Calculated properties

## ordered AgI$_{0.5}$Cl$_{0.5}$ (P4/mmm, no. 123)
r2SCAN+D3(BJ) results
remark: doubtful: the cell and its end members may not have kept one structure
enthalpy of mixing ΔH$_{mix}$ from the Fm$\bar{3}$m end members AgCl and AgI: 26.31 meV per atom